PET-OMAD-S (machine-learned potential) run on CdSnAs2 in P-4m2 finished: G_Hill = 22.34 GPa, isotropic Young's modulus in the Voigt–Reuss–Hill (VRH) scheme = 58.79 GPa, elastic constant C11 = 84.53 GPa, elastic constant C12 = 31.02 GPa, elastic constant C13 = 43.63 GPa, elastic constant C33 = 73.69 GPa; vs expt.: CdSnAs2 (I-42d): Young's modulus 75 GPa
PET-OMAD-S+D3(BJ) (machine-learned potential) run on InAl4As2Sb3 in Cm finished: G_Hill = 27.06 GPa, isotropic Young's modulus in the Voigt–Reuss–Hill (VRH) scheme = 70.32 GPa, Voigt-Reuss-Hill Poisson ratio ν_VRH = 0.299, empirically predicted hardness HV = 4.086 GPa, longitudinal sound speed in the polycrystalline material = 4.516 km s⁻¹, aggregate shear-wave velocity VS = 2.417 km s⁻¹
PET-MAD-S 1.6 (machine-learned potential) run on Cd2SePo in I-42d finished: G_Hill = 12.39 GPa, isotropic Young's modulus in the Voigt–Reuss–Hill (VRH) scheme = 33.75 GPa, elastic constant C11 = 50.95 GPa, elastic constant C12 = 35.48 GPa, elastic constant C13 = 35.90 GPa, elastic constant C33 = 49.88 GPa
PET-OMAD-S (machine-learned potential) run on Zr3CN2 in P-62m finished: G_Hill = 83.15 GPa, isotropic Young's modulus in the Voigt–Reuss–Hill (VRH) scheme = 220.4 GPa, elastic constant C11 = 360.6 GPa, elastic constant C12 = 130.1 GPa, elastic constant C13 = 96.16 GPa, elastic constant C33 = 545.8 GPa
DFT-r2SCAN run on ordered Ge0.125Si0.875 in Amm2 finished: G_Hill = 68.01 GPa, isotropic Young's modulus in the Voigt–Reuss–Hill (VRH) scheme = 164.6 GPa, Voigt-Reuss-Hill Poisson ratio ν_VRH = 0.210, empirically predicted hardness HV = 10.27 GPa, longitudinal sound speed in the polycrystalline material = 8.221 km s⁻¹
SevenNet-0 (machine-learned potential) run on Rb2CaBr2I2 in I4/mmm finished: G_Hill = 3.37 GPa, isotropic Young's modulus in the Voigt–Reuss–Hill (VRH) scheme = 9.27 GPa, elastic constant C11 = 28.03 GPa, elastic constant C12 = 6.27 GPa, elastic constant C13 = 5.38 GPa, elastic constant C33 = 23.28 GPa
PET-OMat-S (machine-learned potential) run on Ca3La2 in R-3m finished: G_Hill = 9.13 GPa, isotropic Young's modulus in the Voigt–Reuss–Hill (VRH) scheme = 23.80 GPa, elastic constant C11 = 38.44 GPa, elastic constant C12 = 14.46 GPa, elastic constant C13 = 8.48 GPa, elastic constant C33 = 41.76 GPa
rVV10 run on ordered GaTe0.5Se0.5 in Pm finished: G_Hill = 15.23 GPa, isotropic Young's modulus in the Voigt–Reuss–Hill (VRH) scheme = 38.67 GPa, highest Γ-point phonon frequency of the simulation cell = 273.2 cm⁻¹, energy of mixing ΔE_mix (reference states: GaSe and GaTe, both in space group R3m) = 12.41 meV atom⁻¹, Voigt-Reuss-Hill Poisson ratio ν_VRH = 0.269
PET-OMAD-S (machine-learned potential) run on Ba2Ag in P-3m1 finished: G_Hill = 10.87 GPa, isotropic Young's modulus in the Voigt–Reuss–Hill (VRH) scheme = 25.00 GPa, elastic constant C11 = 21.61 GPa, elastic constant C12 = 3.91 GPa, elastic constant C13 = 6.55 GPa, elastic constant C33 = 32.56 GPa
DFT-PBEsol run on BaMg2SeS2 in Immm finished: G_Hill = 29.24 GPa, isotropic Young's modulus in the Voigt–Reuss–Hill (VRH) scheme = 74.38 GPa, Voigt-Reuss-Hill Poisson ratio ν_VRH = 0.272, longitudinal sound speed in the polycrystalline material = 4.913 km s⁻¹, aggregate shear-wave velocity VS = 2.749 km s⁻¹
SevenNet-0 (machine-learned potential) run on AgCuSn in P-6m2 finished: G_Hill = 4.42 GPa, isotropic Young's modulus in the Voigt–Reuss–Hill (VRH) scheme = 12.99 GPa, elastic constant C11 = 105.7 GPa, elastic constant C12 = 102.7 GPa, elastic constant C13 = 49.89 GPa, elastic constant C33 = 72.70 GPa
PET-OMAD-S (machine-learned potential) run on Sc2RuP in Amm2 (remark: doubtful: it relaxed to a cell whose proportions differ from the given one's by over 8%) finished: G_Hill = 51.78 GPa, isotropic Young's modulus in the Voigt–Reuss–Hill (VRH) scheme = 135.2 GPa, Voigt-Reuss-Hill Poisson ratio ν_VRH = 0.306, longitudinal sound speed in the polycrystalline material = 5.806 km s⁻¹, aggregate shear-wave velocity VS = 3.069 km s⁻¹, Debye temperature ΘD from the average sound velocity = 399.1 K
MACE-MPA-0+D3(BJ) (machine-learned potential) run on Cu2ZnBr4 in I-42m finished: G_Hill = 10.05 GPa, isotropic Young's modulus in the Voigt–Reuss–Hill (VRH) scheme = 26.30 GPa, elastic constant C11 = 28.80 GPa, elastic constant C12 = 18.06 GPa, elastic constant C13 = 20.59 GPa, elastic constant C33 = 31.50 GPa
DFT-r2SCAN run on powellite (CaMoO4) finished: G_Hill = 41.17 GPa, isotropic Young's modulus in the Voigt–Reuss–Hill (VRH) scheme = 106.3 GPa, elastic constant C11 = 151.4 GPa, elastic constant C12 = 66.22 GPa, elastic constant C13 = 49.96 GPa, elastic constant C33 = 133.6 GPa; vs expt.: shear modulus 39.9 GPa (powellite, single crystal, 298 K, isotropic average), Young's modulus 103 GPa, C11 144.7 GPa (single crystal), C12 64.8 GPa (single crystal, 293 K), C13 46.6 GPa (tetragonal, single crystal, 298 K), C33 126 GPa (single crystal, 293 K)
MACE-MPA-0 (machine-learned potential) run on CaBiAsO6 in P312 finished: G_Hill = 47.44 GPa, isotropic Young's modulus in the Voigt–Reuss–Hill (VRH) scheme = 123.3 GPa, highest Γ-point phonon frequency of the simulation cell = 610.8 cm⁻¹, energy of mixing ΔE_mix (reference states: CaBi2O6 and CaAs2O6, both in space group P-31m) = 19.98 meV atom⁻¹, Voigt-Reuss-Hill Poisson ratio ν_VRH = 0.299, longitudinal sound speed in the polycrystalline material = 5.396 km s⁻¹
PET-OMAD-S (machine-learned potential) run on Y4N2Br5Cl in Cm finished: G_Hill = 12.33 GPa, isotropic Young's modulus in the Voigt–Reuss–Hill (VRH) scheme = 30.15 GPa, highest Γ-point phonon frequency of the simulation cell = 585.3 cm⁻¹, energy of mixing ΔE_mix (reference states: Y2NCl3 and Y2NBr3, both in space group C2/m) = -1.423 meV atom⁻¹, Voigt-Reuss-Hill Poisson ratio ν_VRH = 0.223, longitudinal sound speed in the polycrystalline material = 2.758 km s⁻¹